Relaxed structures from a DFT study of an adatom of Zr on free-standing monolayer ZrNCl (β)

They can include metastable forms and reference structures, such as a clean host or a free molecule. Learned potentials proposed many of the starting structures, and made any amorphous part.

A slab (Cl54N54Zr55, charge -1, net moment 1 μB), relaxed in r2SCAN+rVV10:
163
Lattice="16.2167 9.3627 0 -16.2167 9.3627 0 0 0 22" pbc="T T F"
Cl -9.018 5.205 6.849
Cl -5.403 5.196 6.848
Cl 1.808 5.186 6.847
Cl 5.42 5.197 6.842
Cl -7.211 8.318 6.849
Cl -3.599 8.305 6.847
Cl 0.005 8.307 6.846
Cl 3.611 8.318 6.844
Cl 7.222 8.322 6.844
Cl -9.005 11.438 6.847
Cl -5.399 11.435 6.844
Cl -1.794 11.43 6.847
Cl 1.806 11.442 6.847
Cl 5.405 11.448 6.845
Cl 9.016 11.442 6.848
Cl -3.585 2.078 6.864
Cl -0.01 2.053 6.889
Cl -1.795 5.177 6.865
Cl -10.83 8.324 6.861
Cl 10.838 8.327 6.863
Cl 14.436 8.336 6.892
Cl -12.618 11.431 6.863
Cl -7.189 14.566 6.851
Cl -3.589 14.564 6.851
Cl 0.006 14.57 6.864
Cl 3.589 14.578 6.866
Cl 1.769 17.7 6.893
Zr -1.808 1.047 8.731
Zr 1.796 1.039 8.704
Zr -7.219 4.169 8.66
Zr -3.615 4.157 8.671
Zr 0.024 4.156 8.674
Zr 3.628 4.166 8.658
Zr -12.623 7.288 8.692
Zr -9.018 7.28 8.67
Zr -5.405 7.275 8.665
Zr -1.798 7.273 8.671
Zr 1.812 7.275 8.66
Zr 5.423 7.282 8.66
Zr 9.023 7.285 8.672
Zr -10.806 10.4 8.673
Zr -7.205 10.401 8.663
Zr -3.603 10.384 8.662
Zr 0.01 10.387 8.663
Zr 3.606 10.406 8.661
Zr 7.204 10.401 8.661
Zr 10.809 10.406 8.666
Zr -8.996 13.52 8.663
Zr -5.392 13.514 8.664
Zr -1.794 13.501 8.661
Zr 1.799 13.519 8.676
Zr 5.404 13.525 8.67
Zr -3.591 16.63 8.68
Zr -0.003 16.64 8.709
N -1.803 3.113 9.127
N 1.833 3.115 9.116
N -3.598 6.228 9.117
N 0.003 6.232 9.11
N 7.228 6.237 9.108
N -7.21 6.252 9.108
N 3.62 6.25 9.102
N -12.62 9.378 9.135
N -9.003 9.357 9.112
N -5.412 9.351 9.107
N -1.795 9.355 9.11
N 1.816 9.35 9.105
N 5.401 9.36 9.104
N 9.013 9.373 9.112
N 12.647 9.375 9.114
N -10.801 12.477 9.109
N -7.196 12.485 9.107
N -3.592 12.461 9.106
N 0.002 12.464 9.111
N 3.605 12.49 9.113
N 7.209 12.477 9.107
N 10.798 12.482 9.109
N -5.398 15.596 9.115
N -1.793 15.588 9.12
N 1.797 15.601 9.14
N 5.39 15.604 9.12
N 16.177 9.367 9.189
N 0.037 4.174 10.845
N 3.636 4.161 10.827
N -9.004 7.287 10.837
N -5.417 7.281 10.834
N -1.794 7.257 10.84
N 1.825 7.285 10.828
N 5.412 7.286 10.827
N 9.025 7.273 10.839
N -10.812 10.407 10.84
N -7.202 10.389 10.831
N -3.593 10.39 10.83
N -0.002 10.387 10.831
N 3.609 10.392 10.829
N 7.209 10.409 10.83
N 10.771 10.426 10.844
N -8.986 13.529 10.831
N -5.404 13.514 10.832
N -1.795 13.477 10.83
N 1.809 13.521 10.843
N 5.397 13.525 10.837
N 9 13.52 10.826
N 1.815 1.065 10.877
N -3.616 4.172 10.853
N -3.572 16.612 10.858
N -0.03 16.639 10.892
N 3.602 16.636 10.855
N 14.405 10.403 11.182
Zr -5.424 3.132 11.266
Zr -1.797 3.208 11.256
Zr 1.847 3.152 11.268
Zr -10.806 6.24 11.285
Zr -7.213 6.237 11.277
Zr 3.624 6.244 11.271
Zr 7.217 6.244 11.274
Zr -3.617 6.253 11.283
Zr 0.027 6.252 11.277
Zr -16.169 9.346 11.306
Zr -1.798 9.345 11.276
Zr 12.505 9.329 11.261
Zr -12.599 9.361 11.296
Zr -9.006 9.363 11.28
Zr -5.402 9.357 11.276
Zr 1.809 9.36 11.274
Zr 5.41 9.363 11.273
Zr 8.988 9.36 11.279
Zr -10.784 12.486 11.277
Zr -7.199 12.472 11.275
Zr -3.605 12.46 11.274
Zr 0.013 12.459 11.279
Zr 3.606 12.474 11.28
Zr 7.202 12.487 11.276
Zr -1.806 15.537 11.27
Zr -5.395 15.584 11.281
Zr 1.801 15.593 11.3
Cl 3.621 2.096 13.106
Cl -5.402 5.18 13.104
Cl -1.797 5.169 13.118
Cl 1.825 5.202 13.105
Cl 5.422 5.204 13.094
Cl -14.402 8.318 13.132
Cl -10.804 8.324 13.107
Cl -7.204 8.317 13.095
Cl -3.6 8.311 13.101
Cl 0.01 8.309 13.099
Cl 3.615 8.318 13.091
Cl 7.213 8.322 13.099
Cl 10.829 8.333 13.12
Cl -8.997 11.444 13.099
Cl -5.399 11.432 13.096
Cl -1.797 11.421 13.094
Cl 1.807 11.429 13.1
Cl 5.409 11.439 13.096
Cl 9.02 11.447 13.098
Cl -3.593 14.539 13.109
Cl -0.006 14.537 13.112
Cl -7.193 14.561 13.095
Cl 3.604 14.556 13.105
Cl 7.21 14.561 13.1
Cl 0.113 2.079 13.372
Cl -1.732 17.584 13.433
Zr 13.895 10.673 13.563
Cl -3.791 2.249 15.158

A slab (Cl54N54Zr55, charge -1, net moment 3 μB), relaxed in r2SCAN+rVV10:
163
Lattice="16.2167 9.3627 0 -16.2167 9.3627 0 0 0 22" pbc="T T F"
Cl -3.598 2.077 7.584
Cl -0.003 2.078 7.589
Cl 3.581 2.079 7.609
Cl -1.799 5.133 7.64
Cl -9.025 5.21 7.585
Cl -5.395 5.182 7.604
Cl 1.792 5.18 7.607
Cl 5.42 5.208 7.589
Cl 9.042 5.224 7.601
Cl -10.849 8.337 7.601
Cl -7.214 8.318 7.585
Cl -3.597 8.284 7.597
Cl -0.004 8.282 7.601
Cl 3.611 8.316 7.586
Cl 7.244 8.335 7.597
Cl 14.415 8.325 7.589
Cl -14.473 8.355 7.641
Cl 10.871 8.353 7.64
Cl -5.398 11.439 7.587
Cl -1.801 11.426 7.589
Cl 1.796 11.438 7.585
Cl 5.405 11.45 7.585
Cl 9.031 11.443 7.604
Cl -9.009 11.45 7.585
Cl -3.591 14.582 7.607
Cl -0.011 14.583 7.609
Cl 3.572 14.588 7.601
Zr -1.806 1.042 9.317
Zr -3.614 4.147 9.447
Zr -7.233 4.175 9.403
Zr 3.625 4.174 9.408
Zr -12.636 7.295 9.436
Zr -9.026 7.29 9.407
Zr -5.411 7.275 9.411
Zr -1.803 7.259 9.433
Zr 1.81 7.271 9.415
Zr 5.425 7.292 9.407
Zr 9.028 7.293 9.433
Zr -10.81 10.413 9.414
Zr -7.208 10.403 9.401
Zr -3.603 10.38 9.407
Zr 0.003 10.383 9.407
Zr 3.603 10.402 9.401
Zr 7.21 10.41 9.411
Zr 10.818 10.418 9.447
Zr -8.991 13.53 9.407
Zr -5.392 13.521 9.415
Zr -1.803 13.498 9.408
Zr 1.793 13.517 9.414
Zr 5.39 13.534 9.407
Zr 1.796 1.051 9.453
Zr 0.015 4.149 9.453
Zr -3.587 16.637 9.453
Zr -0.013 16.643 9.453
N 5.417 3.131 9.848
N -7.219 6.252 9.845
N 3.624 6.25 9.848
N 1.806 9.349 9.845
N -9.013 9.365 9.845
N -5.412 9.354 9.844
N 5.41 9.371 9.844
N -7.194 12.486 9.845
N -3.602 12.461 9.848
N -0.003 12.467 9.848
N 3.599 12.485 9.845
N 7.192 12.488 9.845
N -0.085 0.048 9.914
N -1.792 3.037 9.915
N -5.422 3.13 9.865
N 1.814 3.12 9.873
N -3.609 6.21 9.873
N 0.003 6.217 9.877
N 7.23 6.249 9.855
N -10.837 6.256 9.856
N -1.797 9.339 9.855
N -12.628 9.384 9.878
N 9.033 9.382 9.873
N 12.689 9.395 9.915
N -5.383 15.613 9.877
N -1.796 15.593 9.873
N 1.775 15.606 9.878
N 1.795 1.075 11.638
N -3.624 4.148 11.626
N 0.011 4.134 11.638
N -7.234 4.176 11.571
N 3.641 4.176 11.576
N 7.226 4.173 11.574
N -12.627 7.29 11.6
N -9.024 7.295 11.573
N -5.417 7.277 11.576
N -1.797 7.258 11.598
N 1.81 7.284 11.578
N 5.419 7.289 11.573
N 9.032 7.289 11.598
N -10.81 10.407 11.578
N -7.203 10.399 11.567
N -3.603 10.387 11.573
N -0.002 10.38 11.574
N 3.609 10.4 11.567
N 7.205 10.414 11.576
N 10.811 10.426 11.626
N -5.404 13.515 11.578
N -1.797 13.483 11.576
N 1.798 13.52 11.578
N 5.386 13.529 11.573
N -3.575 16.648 11.638
N -0.034 16.632 11.638
Zr -5.465 3.154 12.017
Zr -1.81 3.188 12.033
Zr 1.866 3.161 12.027
Zr -10.819 6.246 12.019
Zr 0.02 6.247 12.035
Zr 7.22 6.249 12.019
Zr -7.23 6.257 12.012
Zr -3.621 6.252 12.032
Zr 3.625 6.258 12.014
Zr -16.144 9.32 12.036
Zr -1.803 9.347 12.019
Zr 12.551 9.335 12.033
Zr -12.596 9.372 12.035
Zr -9.006 9.37 12.012
Zr -5.409 9.358 12.012
Zr 1.81 9.361 12.012
Zr 5.408 9.367 12.012
Zr 8.991 9.371 12.032
Zr -10.78 12.491 12.014
Zr -7.203 12.477 12.012
Zr -3.608 12.456 12.014
Zr 0.008 12.452 12.014
Zr 3.598 12.476 12.012
Zr 7.182 12.495 12.012
Zr -1.805 15.528 12.027
Zr -5.401 15.584 12.035
Zr 1.801 15.584 12.035
N -1.79 1.033 12.174
Cl -9.025 5.21 13.84
Cl -5.441 5.222 13.849
Cl 5.426 5.212 13.839
Cl -10.816 8.331 13.847
Cl -7.216 8.325 13.836
Cl -3.609 8.31 13.849
Cl 0.006 8.31 13.847
Cl 3.615 8.328 13.837
Cl 7.215 8.332 13.849
Cl -8.997 11.447 13.84
Cl -5.405 11.43 13.837
Cl -1.801 11.419 13.839
Cl 1.804 11.43 13.84
Cl 5.398 11.448 13.836
Cl 8.974 11.463 13.849
Cl -7.194 14.565 13.847
Cl 3.593 14.563 13.847
Cl -1.805 5.173 13.887
Cl 1.843 5.23 13.853
Cl -14.437 8.335 13.893
Cl 10.834 8.338 13.887
Cl -12.565 11.463 13.851
Cl -3.609 14.514 13.853
Cl 0.006 14.512 13.851
Cl -3.892 2.245 14.33
Zr -1.761 1.016 14.416
Cl 0.34 2.279 14.392
Cl -1.804 17.291 14.391

A slab (Cl54N54Zr55, charge -2, net moment 2 μB), relaxed in r2SCAN+rVV10:
163
Lattice="16.2167 9.3627 0 -16.2167 9.3627 0 0 0 22" pbc="T T F"
Cl -3.596 2.076 7.304
Cl -0.001 2.08 7.315
Cl 3.593 2.076 7.305
Cl -9.026 5.211 7.293
Cl -5.408 5.199 7.291
Cl -1.8 5.183 7.307
Cl 1.798 5.182 7.305
Cl 5.405 5.2 7.291
Cl 9.023 5.21 7.295
Cl -14.417 8.324 7.314
Cl -10.831 8.33 7.306
Cl -7.215 8.325 7.291
Cl -3.604 8.316 7.288
Cl -0.001 8.306 7.294
Cl 3.601 8.317 7.291
Cl 7.212 8.326 7.288
Cl 10.828 8.33 7.306
Cl 14.414 8.323 7.316
Cl -9.012 11.446 7.289
Cl -5.402 11.448 7.289
Cl -1.8 11.444 7.292
Cl 1.798 11.444 7.29
Cl 5.399 11.449 7.29
Cl 9.01 11.447 7.292
Cl -3.59 14.577 7.305
Cl -0.001 14.575 7.305
Cl 3.587 14.577 7.307
Zr 1.811 1.045 9.141
Zr -1.818 1.05 9.139
Zr -7.219 4.169 9.12
Zr -3.616 4.163 9.128
Zr 0.002 4.154 9.147
Zr 3.612 4.168 9.127
Zr 7.214 4.165 9.119
Zr -12.623 7.29 9.147
Zr -9.018 7.285 9.126
Zr -5.409 7.284 9.119
Zr -1.805 7.277 9.126
Zr 1.8 7.273 9.126
Zr 5.412 7.285 9.119
Zr 9.012 7.289 9.125
Zr 12.617 7.284 9.146
Zr -10.801 10.411 9.128
Zr -7.206 10.409 9.119
Zr -3.605 10.396 9.119
Zr 0.001 10.393 9.12
Zr 3.6 10.401 9.119
Zr 7.201 10.405 9.119
Zr 10.804 10.411 9.128
Zr -5.398 13.527 9.125
Zr -1.802 13.515 9.127
Zr 1.798 13.512 9.128
Zr 5.4 13.528 9.126
Zr 0.001 16.631 9.14
N 16.209 9.363 9.541
N -1.808 3.12 9.582
N 1.812 3.109 9.583
N 5.408 3.126 9.56
N -3.607 6.238 9.56
N -0.007 6.227 9.571
N 3.61 6.247 9.559
N 7.214 6.242 9.556
N 10.816 6.249 9.57
N -7.213 6.25 9.556
N -12.614 9.38 9.583
N -9.006 9.363 9.559
N -5.412 9.363 9.554
N -1.801 9.36 9.556
N 1.804 9.352 9.556
N 5.4 9.363 9.554
N 9.008 9.372 9.559
N 12.616 9.368 9.582
N -7.2 12.491 9.556
N -3.6 12.475 9.559
N -0.006 12.474 9.56
N 3.602 12.485 9.56
N 7.202 12.484 9.556
N 10.797 12.489 9.561
N -1.791 15.606 9.583
N 1.793 15.597 9.583
N 5.385 15.613 9.571
N -0.005 4.146 11.324
N -3.617 4.172 11.296
N 3.622 4.163 11.295
N 7.219 4.172 11.286
N -9.01 7.289 11.289
N -5.417 7.285 11.285
N -1.801 7.275 11.289
N 1.804 7.284 11.289
N 5.405 7.286 11.285
N 9.012 7.28 11.289
N 12.628 7.294 11.324
N -10.804 10.415 11.296
N -7.201 10.402 11.285
N -3.602 10.401 11.285
N -0.006 10.393 11.287
N 3.604 10.393 11.285
N 7.203 10.412 11.285
N 10.791 10.414 11.296
N -5.409 13.525 11.288
N -1.798 13.503 11.295
N 1.801 13.513 11.296
N 5.396 13.526 11.289
N 9.001 13.525 11.287
N 3.591 16.65 11.324
N 1.798 1.043 11.369
N 14.419 10.396 11.365
N -0.007 16.65 11.367
Zr -0.001 0.001 11.644
Zr -5.423 3.132 11.726
Zr -1.832 3.143 11.73
Zr 1.829 3.149 11.731
Zr 5.427 3.133 11.726
Zr -10.808 6.241 11.731
Zr -7.214 6.244 11.723
Zr 0.001 6.245 11.731
Zr 7.209 6.249 11.722
Zr 10.81 6.241 11.73
Zr -3.615 6.254 11.725
Zr 3.61 6.25 11.724
Zr -12.579 9.374 11.731
Zr -8.999 9.368 11.725
Zr -5.405 9.363 11.722
Zr -1.806 9.355 11.722
Zr 1.801 9.36 11.722
Zr 5.407 9.363 11.722
Zr 8.993 9.363 11.725
Zr 12.575 9.378 11.73
Zr -7.204 12.484 11.722
Zr -3.611 12.474 11.724
Zr 0.001 12.462 11.726
Zr 3.605 12.47 11.725
Zr 7.199 12.488 11.723
Zr -1.812 15.564 11.73
Zr 1.806 15.571 11.731
Cl -3.602 2.079 13.591
Cl 3.603 2.082 13.588
Cl -9.014 5.204 13.56
Cl -5.416 5.205 13.56
Cl -1.825 5.223 13.563
Cl 1.825 5.226 13.565
Cl 5.414 5.206 13.559
Cl 9.012 5.204 13.557
Cl -10.78 8.332 13.564
Cl -7.206 8.326 13.555
Cl -3.609 8.324 13.558
Cl -0.001 8.318 13.558
Cl 3.606 8.324 13.555
Cl 7.203 8.326 13.558
Cl 10.778 8.331 13.563
Cl -5.406 11.44 13.556
Cl -1.801 11.434 13.558
Cl 1.799 11.434 13.561
Cl 5.403 11.44 13.557
Cl -9.002 11.45 13.56
Cl 9.001 11.45 13.558
Cl -3.614 14.532 13.565
Cl 3.61 14.534 13.563
Cl -0.003 14.566 13.589
Cl 0.003 2.374 13.846
Cl -14.163 8.179 13.849
Cl 14.156 8.172 13.844
Zr 16.204 9.362 14.712

A slab (Cl54N54Zr55, charge -2, net moment 4 μB), relaxed in r2SCAN+rVV10:
163
Lattice="16.2167 9.3627 0 -16.2167 9.3627 0 0 0 22" pbc="T T F"
Cl -3.596 2.074 7.333
Cl -0.001 2.08 7.341
Cl 3.595 2.075 7.333
Cl -9.025 5.209 7.322
Cl -5.407 5.198 7.316
Cl -1.8 5.18 7.334
Cl 1.798 5.181 7.334
Cl 5.406 5.198 7.316
Cl 9.024 5.209 7.322
Cl -14.415 8.321 7.344
Cl -10.83 8.329 7.332
Cl -7.214 8.324 7.317
Cl -3.603 8.315 7.317
Cl -0.001 8.304 7.32
Cl 3.601 8.315 7.317
Cl 7.213 8.324 7.317
Cl 10.829 8.328 7.332
Cl 14.413 8.321 7.344
Cl -9.011 11.445 7.318
Cl -5.4 11.447 7.315
Cl -1.799 11.443 7.32
Cl 1.798 11.443 7.319
Cl 5.399 11.447 7.315
Cl 9.01 11.445 7.318
Cl -3.588 14.576 7.335
Cl -0.001 14.574 7.333
Cl 3.587 14.576 7.335
Zr -7.215 4.167 9.146
Zr 7.214 4.167 9.146
Zr -5.411 7.28 9.145
Zr 5.41 7.28 9.145
Zr -7.202 10.407 9.145
Zr -3.605 10.398 9.146
Zr 0 10.389 9.147
Zr 3.603 10.399 9.146
Zr 7.2 10.406 9.145
Zr -1.811 1.047 9.168
Zr 1.81 1.047 9.168
Zr 0 4.148 9.175
Zr -3.617 4.165 9.155
Zr 3.616 4.165 9.155
Zr -12.619 7.287 9.175
Zr -9.018 7.287 9.152
Zr -1.801 7.275 9.152
Zr 1.8 7.274 9.152
Zr 9.017 7.287 9.152
Zr 12.617 7.287 9.175
Zr -10.803 10.406 9.155
Zr 10.802 10.406 9.155
Zr -5.399 13.523 9.152
Zr -1.798 13.515 9.157
Zr 1.796 13.515 9.156
Zr 5.398 13.523 9.152
Zr -0.001 16.629 9.17
N -1.816 3.116 9.611
N 1.816 3.115 9.611
N -7.218 6.247 9.582
N -3.605 6.243 9.586
N -0.001 6.22 9.598
N 3.604 6.243 9.586
N 7.217 6.246 9.582
N -12.619 9.376 9.611
N -9.003 9.369 9.586
N -5.406 9.357 9.581
N -1.807 9.357 9.583
N 1.806 9.357 9.583
N 5.404 9.357 9.581
N 9.002 9.369 9.586
N 12.618 9.375 9.611
N -10.803 12.482 9.588
N -7.206 12.488 9.583
N -3.597 12.482 9.587
N -0.001 12.468 9.589
N 3.596 12.482 9.587
N 7.205 12.488 9.583
N 10.802 12.482 9.588
N -5.394 15.605 9.598
N -1.798 15.604 9.613
N 1.796 15.603 9.612
N 5.392 15.605 9.598
N -0.001 18.719 9.569
N -3.615 4.163 11.323
N 3.614 4.163 11.323
N -9.007 7.281 11.315
N -5.412 7.289 11.312
N -1.808 7.275 11.316
N 1.807 7.275 11.316
N 5.41 7.289 11.312
N 9.006 7.28 11.315
N -10.798 10.419 11.323
N -7.207 10.403 11.312
N -3.599 10.393 11.312
N -0.001 10.396 11.314
N 3.598 10.393 11.312
N 7.206 10.403 11.312
N 10.796 10.419 11.324
N -8.995 13.526 11.313
N -5.404 13.529 11.315
N -1.805 13.504 11.325
N 1.804 13.505 11.325
N 5.402 13.529 11.315
N 8.994 13.526 11.313
N -0.001 4.15 11.351
N -14.41 10.396 11.393
N 14.409 10.395 11.394
N -3.585 16.649 11.353
N 3.584 16.648 11.352
N -0.001 16.659 11.397
Zr 0 0.006 11.682
Zr -7.21 6.244 11.749
Zr 7.209 6.244 11.749
Zr -5.406 9.364 11.748
Zr -1.802 9.354 11.749
Zr 1.8 9.354 11.749
Zr 5.405 9.364 11.748
Zr -7.2 12.483 11.749
Zr 7.198 12.483 11.749
Zr -5.426 3.134 11.754
Zr -1.829 3.141 11.759
Zr 1.828 3.142 11.759
Zr 5.425 3.134 11.754
Zr -10.809 6.242 11.758
Zr -3.615 6.249 11.752
Zr 0 6.246 11.758
Zr 3.614 6.249 11.752
Zr 10.808 6.242 11.758
Zr -12.574 9.373 11.759
Zr -8.999 9.363 11.751
Zr 8.997 9.363 11.752
Zr 12.572 9.373 11.76
Zr -3.611 12.469 11.752
Zr 0 12.463 11.754
Zr 3.61 12.469 11.752
Zr -1.806 15.566 11.761
Zr 1.805 15.566 11.761
Cl 3.605 2.08 13.617
Cl -9.014 5.203 13.584
Cl -5.416 5.204 13.588
Cl -1.827 5.226 13.589
Cl 1.826 5.226 13.59
Cl 5.415 5.204 13.588
Cl 9.013 5.203 13.584
Cl -10.774 8.33 13.592
Cl -7.205 8.324 13.582
Cl -3.608 8.322 13.582
Cl -0.001 8.317 13.587
Cl 3.607 8.322 13.582
Cl 7.203 8.324 13.582
Cl 10.772 8.33 13.592
Cl -9.001 11.449 13.585
Cl -5.405 11.438 13.585
Cl -1.801 11.432 13.586
Cl 1.8 11.432 13.586
Cl 5.404 11.438 13.585
Cl 9 11.45 13.585
Cl 12.611 11.442 13.617
Cl -3.615 14.527 13.589
Cl 3.614 14.527 13.589
Cl -0.001 14.565 13.62
Cl -0.001 2.388 13.876
Cl -14.134 8.159 13.89
Cl 14.131 8.158 13.892
Zr -0.002 18.712 14.685

A slab (Cl54N54Zr55), relaxed in r2SCAN+rVV10:
163
Lattice="16.2167 9.3627 0 -16.2167 9.3627 0 0 0 22" pbc="T T F"
Cl -3.601 2.078 6.923
Cl -9.019 5.207 6.921
Cl -5.412 5.199 6.913
Cl -1.801 5.184 6.92
Cl 1.802 5.192 6.907
Cl 5.41 5.199 6.901
Cl 9.013 5.202 6.903
Cl -14.438 8.335 6.946
Cl -10.83 8.324 6.926
Cl -7.219 8.319 6.911
Cl -3.606 8.319 6.903
Cl 0.001 8.317 6.903
Cl 3.605 8.325 6.901
Cl 7.209 8.325 6.903
Cl 10.826 8.329 6.92
Cl -12.618 11.433 6.919
Cl -9.013 11.436 6.908
Cl -5.408 11.44 6.901
Cl -1.798 11.439 6.901
Cl 1.805 11.449 6.908
Cl 9.007 11.449 6.913
Cl 5.402 11.454 6.911
Cl -3.597 14.568 6.907
Cl 0.006 14.572 6.919
Cl 3.592 14.579 6.926
Cl -0.008 2.055 6.951
Cl 14.433 8.341 6.951
Zr 1.799 1.048 8.747
Zr -7.211 4.162 8.725
Zr -3.616 4.165 8.717
Zr 0.008 4.157 8.72
Zr 3.62 4.167 8.703
Zr -12.623 7.287 8.74
Zr -9.016 7.281 8.725
Zr -5.413 7.282 8.712
Zr -1.803 7.279 8.712
Zr 1.805 7.282 8.704
Zr 5.411 7.287 8.705
Zr 9.011 7.284 8.712
Zr -10.814 10.402 8.723
Zr -7.212 10.4 8.71
Zr -3.606 10.395 8.705
Zr 0.003 10.397 8.707
Zr 3.603 10.407 8.71
Zr 7.203 10.408 8.712
Zr 10.801 10.41 8.716
Zr -9.003 13.524 8.707
Zr -5.404 13.52 8.705
Zr -1.799 13.506 8.703
Zr 1.801 13.526 8.723
Zr 5.403 13.529 8.725
Zr -3.597 16.638 8.72
Zr -0.008 16.643 8.747
Zr -1.804 1.041 8.795
N -0.004 0.001 9.237
N -5.403 3.119 9.178
N -1.821 3.094 9.172
N 1.821 3.128 9.168
N -10.822 6.247 9.184
N -7.212 6.243 9.173
N 0.002 6.239 9.161
N 3.609 6.247 9.157
N 7.21 6.242 9.161
N -3.609 6.25 9.166
N -12.623 9.37 9.193
N -9.014 9.361 9.173
N -5.41 9.363 9.162
N -1.801 9.359 9.161
N 1.805 9.361 9.16
N 5.402 9.366 9.162
N 8.999 9.362 9.166
N 12.626 9.391 9.172
N -10.802 12.482 9.165
N -7.205 12.481 9.16
N -3.606 12.475 9.157
N 0.006 12.476 9.165
N 3.602 12.488 9.173
N 7.204 12.486 9.173
N -5.403 15.603 9.161
N -1.799 15.583 9.168
N 1.79 15.609 9.193
N 1.802 1.062 10.928
N -7.208 4.161 10.889
N -3.63 4.191 10.889
N 0.048 4.178 10.886
N 3.627 4.175 10.874
N -12.622 7.286 10.906
N -9.012 7.281 10.892
N -5.414 7.289 10.882
N -1.799 7.28 10.881
N 1.81 7.285 10.873
N 5.411 7.286 10.874
N 9.012 7.28 10.881
N -10.81 10.407 10.892
N -7.21 10.402 10.879
N -3.605 10.395 10.874
N 0.002 10.394 10.877
N 3.602 10.405 10.879
N 7.197 10.406 10.882
N 10.772 10.409 10.889
N -9.001 13.526 10.877
N -5.405 13.515 10.873
N -1.803 13.496 10.874
N 1.799 13.52 10.892
N 5.404 13.526 10.892
N -3.595 16.594 10.886
N -0.02 16.633 10.928
N -1.803 1.04 11.193
Zr -1.823 3.219 11.323
Zr 1.836 3.157 11.323
Zr -10.813 6.242 11.348
Zr -7.209 6.235 11.342
Zr 7.211 6.243 11.33
Zr -3.617 6.261 11.335
Zr 0.014 6.25 11.331
Zr 3.615 6.253 11.327
Zr -16.183 9.343 11.346
Zr 12.517 9.331 11.323
Zr -9.007 9.362 11.341
Zr -5.41 9.363 11.333
Zr -1.802 9.357 11.33
Zr 1.805 9.362 11.331
Zr 5.402 9.365 11.333
Zr 8.986 9.363 11.335
Zr -10.797 12.489 11.335
Zr -7.206 12.48 11.331
Zr -3.608 12.467 11.327
Zr 0.002 12.468 11.335
Zr 3.605 12.481 11.341
Zr 7.212 12.487 11.342
Zr -5.407 15.587 11.331
Zr -1.817 15.556 11.323
Zr -5.395 3.114 11.352
Zr -12.606 9.37 11.357
Zr 1.799 15.594 11.357
Cl 1.822 5.213 13.147
Cl 5.415 5.208 13.137
Cl -7.207 8.325 13.144
Cl -3.603 8.326 13.141
Cl 0.005 8.319 13.139
Cl 3.607 8.322 13.137
Cl 7.204 8.319 13.141
Cl -9.003 11.449 13.142
Cl -5.405 11.44 13.137
Cl -1.803 11.431 13.137
Cl 1.8 11.434 13.142
Cl 5.403 11.44 13.144
Cl -3.604 14.54 13.147
Cl -7.203 14.56 13.139
Cl 3.612 2.102 13.155
Cl -9.01 5.201 13.15
Cl -5.401 5.199 13.152
Cl -1.798 5.198 13.156
Cl -14.418 8.324 13.177
Cl -10.81 8.328 13.155
Cl 10.815 8.32 13.157
Cl 9.013 11.44 13.152
Cl -0.015 14.545 13.155
Cl 3.599 14.559 13.155
Cl 0.07 2.123 13.411
Cl -1.805 17.602 13.411
Zr -2.355 1.359 13.602
Cl -3.914 2.264 15.099
